| formula | symmetry | case | theory | remark | result |
|---|---|---|---|---|---|
| titanium nickel cobalt silicide TiNiCo2Si2 | Pmc21 | periodic 1/1 multilayer | DFT (PBEsol) | - | calculated density 6.577 g/cc; avg. NN distance r_NN 2.288 Å; unit-cell parameter a 3.569 Å; lattice constant b 6.717 Å; c 5.910 Å; mean nearest-neighbour (NN) distance of titanium for a coordination number of 16 2.797 Å |
| Ga3P2As | Cm | - | PBEsol+D3 | - | cell volume per atom 21.1 A^3/atom |
| CoPd3Se2Te2 | P3m1 | - | AM05 | - | cell volume per atom 18.4 A^3/atom |
| indium gallium sulfide InGaS2 | - | 2D sheet, untwisted bilayer, S over a subsurface S site of the other layer | PBE+D3(BJ) | doubtful | E_vac − E_CBM 4.33 eV |
| AgCu2Au | P3m1 | - | LAK | doubtful: it includes the strain energy of another functional's geometry | E_f 0.13 eV per atom |
| TaWS4 | P-6m2 | - | r2SCAN meta-GGA | - | density of states within about 0.4 eV of the Fermi energy 0.319 states/eV per atom |
| niobium molybdenum sulfide NbMoS4 | P-6m2 | - | PBE+D3(BJ) | - | unit-cell parameter a 3.223 Å; c 11.95 Å; calculated density 4.898 g/cc; avg. NN distance r_NN 2.432 Å; mean nearest-neighbour (NN) distance of sulfur for a coordination number of 3 2.432 Å |
| BiAsSe2Te | - | 2D sheet, bilayer, 180° twist, Te on top of Bi | r2SCAN meta-GGA | - | calculated E_g (direct) 0.658 eV |
| half-Heusler TiPtGe | F-43m | - | HSE06 hybrid DFT | - | calculated VBM–CBM gap 1.70 eV |
| WSeTe | - | 2D sheet, 2L, parallel, top-layer Te over bottom-layer W | r2SCAN meta-GGA | doubtful | IP 5.45 eV |
| scandium indium nitride ScInN2 | P3m1 | periodic 3/3 multilayer | PET-OMAD-S (machine-learned potential) | - | cell volume per atom 14.5 A^3/atom |
| PdPtNi2Zn4 | Pmmm | 1 + 1 superlattice | MACE-MPA-0 (machine-learned potential) | - | cell volume per atom 13.4 A^3/atom |
| intermetallic PdRuCo8 | P2/c | periodic 2/2 multilayer | DFT (PBEsol) | - | calculated VBM–CBM gap 0.00 eV |
| Ga3Al3P2As2Sb2 | Pm | periodic 1/1 multilayer | PET-OMAD-S (machine-learned potential) | - | isotropic shear modulus μ (Hill approximation) 33.19 GPa; isotropic Young's modulus in the Voigt–Reuss–Hill (VRH) scheme 84.37 GPa |
| NbTaCS | Imm2 | - | r2SCAN meta-GGA | - | density of states within about 0.4 eV of the Fermi energy 0.168 states/eV per atom |
| molybdenum sulfide MoS2 | - | 2D sheet, bilayer, one layer rotated by 180°, S at the hollow site | DFT-LDA | - | E_vac − E_CBM 4.43 eV |
| ZnCoOTe | P3m1 | - | SevenNet-l3i5 (machine-learned potential) | - | cell volume per atom 18.3 A^3/atom |
| ZrHfSO | P-6m2 | periodic 2/2 multilayer | DFT (PBEsol) | - | cell volume per atom 14.3 A^3/atom |
| Cd2STe | P-4m2 | - | PET-MAD-S 1.6 (machine-learned potential) | - | cell volume per atom 30.0 A^3/atom |
| In2AlGaO6 | R3 | 1 + 1 superlattice | SevenNet-l3i5 (machine-learned potential) | - | cell volume per atom 11.0 A^3/atom |
| Zn2PI | - | 2D sheet, bilayer, 180° twist, I on top of I | PBE+D3 | doubtful | E_vac − E_CBM 3.73 eV |
| aluminum gallium antimonide AlGaSb2 | P3m1 | periodic 4/4 multilayer | MACE-MPA-0 (machine-learned potential) | - | cell volume per atom 29.8 A^3/atom |
| HfZrSeSTe2 | Pm | 1 + 1 superlattice | DFT-LDA | - | cell volume per atom 24.8 A^3/atom |
| ZrSc2As2S2 | Pmmm | - | DFT (PBEsol) | - | cell volume per atom 20.7 A^3/atom |
| Ti2Hf2CN | I-4m2 | periodic 1/1 multilayer | DFT (PBEsol) | - | calculated density 9.321 g/cc; avg. NN distance r_NN 2.146 Å; unit-cell parameter a 4.328 Å; c 9.104 Å; mean nearest-neighbour (NN) distance of titanium for a coordination number of 3 2.155 Å; mean nearest-neighbour (NN) distance of hafnium for a coordination number of 3 2.169 Å |
| Janus SnSSe | P3m1 | - | PET-MAD-S 1.6+D3(BJ) (machine-learned potential) | - | isotropic shear modulus μ (Hill approximation) 20.51 GPa; isotropic Young's modulus in the Voigt–Reuss–Hill (VRH) scheme 52.11 GPa; elastic stiffness constant C11 116.2 GPa; elastic stiffness constant C12 41.69 GPa; elastic stiffness constant C13 14.33 GPa; elastic stiffness constant C33 35.58 GPa |
| intermetallic Cu2CoSn | Cmcm | - | r2SCAN meta-GGA | - | density of states within about 0.4 eV of the Fermi energy 0.496 states/eV per atom; spin polarization around the Fermi energy -37.34 % |
| K2SnGeSb2 | P3m1 | 1 + 1 superlattice | PET-OMAD-S (machine-learned potential) | - | θ_D from elastic constants 183.4 K |
| zinc mercury hafnium oxide ZnHgHf2O6 | R32 | periodic 1/1 multilayer | DFT (PBEsol) | - | E_f -2.47 eV per atom |
| SiSSe | - | sheet, two layers, turned 180°, Se over Se | PBE+D3(BJ) | doubtful | E_vac − E_CBM 5.46 eV |
| C | - | 2D sheet | revTPSS | doubtful | work function Φ 4.17 eV |
| NiPdGeSi | Pm | - | MACE-MPA-0 (machine-learned potential) | - | E_f -0.40 eV per atom |